## α-quartz SiO2 in P3221, Hf on Si's site next to interstitial H, charge 0, spin 1/2, about C1 symmetry, nucleus: H with 6 O at 2.30 to 2.53 Å and 1 Hf at 2.34 Å, part of the defect and with the most spin
DD-PBE0 on HSE06 geometries results
remark: this charge is never the stable one
isotropic ¹H hyperfine coupling a: 1413 MHz
axial ¹H hyperfine coupling b (A∥ = a + 2b): 5.11 MHz
net spin on the atom (in its Voronoi cell): 0.823 electrons

## α-Al2O3 in R-3c, interstitial H next to interstitial O, charge 0, spin 1/2, about C1 symmetry, nucleus: H with 1 O at 1.00 Å, part of the defect, 2.29 Å from the atom with the most spin
HSE06 hybrid DFT results
remark: this charge is never the stable one
isotropic ¹H hyperfine coupling a: -20.7 MHz
axial ¹H hyperfine coupling b (A∥ = a + 2b): 18.6 MHz
net spin on the atom (in its Voronoi cell): 0.010 electrons
net s spin on the atom (in its PAW sphere): -0.005 electrons
net p spin on the atom (in its PAW sphere): 0.003 electrons

## monoclinic ZrO2 in P21/c, #14, defect pair of a hydrogen interstitial defect and a hydrogen interstitial defect (H_{i}–H_{i}), charge -1, spin 1/2, about C1 symmetry, nucleus: H with 1 O at 0.98 Å and 1 Zr at 2.40 Å, part of the defect, 2.4 Å from the atom with the most spin
r²SCAN on HSE06 geometries results
remark: this charge is never the stable one
isotropic ¹H hyperfine coupling a: 13.1 MHz
axial ¹H hyperfine coupling b (A∥ = a + 2b): 2.14 MHz
net spin on the atom (in its Voronoi cell): 0.014 electrons

## Si, defect pair of a palladium substitutional and a hydrogen interstitial defect (Pd_{Si}–H_{i}), charge 0, spin 1/2, about C1 symmetry, nucleus: H with 1 Pd at 1.66 Å and 1 Si at 1.70 Å, part of the defect, 2.57 Å from the atom with the most spin
r²SCAN on HSE06 geometries results
isotropic ¹H hyperfine coupling a: -17.4 MHz
axial ¹H hyperfine coupling b (A∥ = a + 2b): -2.81 MHz
net spin on the atom (in its Voronoi cell): 0.021 electrons

## rutile TiO2 in P42/mnm, #136, defect pair of a hydrogen interstitial defect and a hydrogen interstitial defect (H_{i}–H_{i}), charge 0, spin 1, about C1 symmetry, nucleus: H with 1 O at 0.98 Å, part of the defect, 3.69 Å from the atom with the most spin
r²SCAN on HSE06 geometries results
isotropic ¹H hyperfine coupling a: 0.01 MHz
axial ¹H hyperfine coupling b (A∥ = a + 2b): 0.44 MHz
net spin on the atom (in its Voronoi cell): 0.000 electrons

## ZnO, defect pair of a vacant zinc site and a hydrogen interstitial defect (Va_{Zn}–H_{i}), charge +1, spin 1, about Cs symmetry, nucleus: H with 1 O at 0.98 Å, part of the defect, 2.81 Å from the atom with the most spin
DD-PBE0 on HSE06 geometries results
isotropic ¹H hyperfine coupling a: 0.10 MHz
axial ¹H hyperfine coupling b (A∥ = a + 2b): -1.40 MHz
net spin on the atom (in its Voronoi cell): 0.001 electrons

## A-type La2O3, hydrogen interstitial defect (H_{i}), charge 0, spin 1/2, about D3d symmetry, nucleus: H with 6 O at 2.47 Å and 6 La at 2.74 to 2.75 Å, part of the defect and with the most spin
PBEsol on HSE06 geometries results
remark: this charge is never the stable one
isotropic ¹H hyperfine coupling a: 931 MHz
axial ¹H hyperfine coupling b (A∥ = a + 2b): 2.00 MHz
net spin on the atom (in its Voronoi cell): 0.547 electrons

## 4H-SiC in P63mc, #186, defect pair of a vacant silicon site and a hydrogen interstitial defect (Va_{Si}–H_{i}), 4H polytype, charge 0, spin 3/2, on the hexagonal site of Si, about C3v symmetry, nucleus: H with 1 C at 1.11 Å, part of the defect, 2.54 Å from the atom with the most spin
PBEsol on HSE06 geometries results
remark: a state with opposed spins is lower; not HSE06's ground state
isotropic ¹H hyperfine coupling a: 6.48 MHz
axial ¹H hyperfine coupling b (A∥ = a + 2b): 2.43 MHz
net spin on the atom (in its Voronoi cell): 0.092 electrons

## HfO2 in Pca21, interstitial H next to interstitial O, charge 0, spin 1/2, about C1 symmetry, nucleus: H with 1 O at 0.99 Å and 1 Hf at 2.26 Å, part of the defect, 3.2 Å from the atom with the most spin
r²SCAN on HSE06 geometries results
remark: this charge is never the stable one; the electron may be partly the host's own
isotropic ¹H hyperfine coupling a: 4.64 MHz
axial ¹H hyperfine coupling b (A∥ = a + 2b): 2.34 MHz
net spin on the atom (in its Voronoi cell): 0.003 electrons

## wurtzite GaN in P63mc, P on N's site next to interstitial H, charge 0, spin 1/2, about Cs symmetry, nucleus: H with 1 P at 1.69 Å, part of the defect and with the most spin
PBEsol on HSE06 geometries results
remark: this charge is never the stable one
isotropic ¹H hyperfine coupling a: 595 MHz
axial ¹H hyperfine coupling b (A∥ = a + 2b): 2.39 MHz
net spin on the atom (in its Voronoi cell): 0.323 electrons

## h-BN in P63/mmc, vacancy of N next to interstitial H, at the measured lattice, charge -1, spin 1/2, about Cs symmetry, nucleus: H with 1 B at 1.17 Å, part of the defect, 2.28 Å from the atom with the most spin
DD-PBE0 on HSE06 geometries results
isotropic ¹H hyperfine coupling a: 1.11 MHz
axial ¹H hyperfine coupling b (A∥ = a + 2b): 3.97 MHz
net spin on the atom (in its Voronoi cell): 0.040 electrons